[HSE06 (relaxed in HSE06)] vacancy–hydrogen complex with two H in one V_O in low-density amorphous InGaZnO₄ (5.24 g/cm³) (remark: a learned potential made the glass; not checked against measurements): site-to-site variation (standard deviation) of the reaction energy per H, vacancy (q = 0) filled from H₂ gas to give the filled vacancy (q = 0), Fermi level at CBM = 0.20 eV, site-to-site variation (standard deviation) of the reaction energy per H, vacancy (q = +2) filled from H₂ gas to give the filled vacancy (q = 0), Fermi level at CBM = 0.27 eV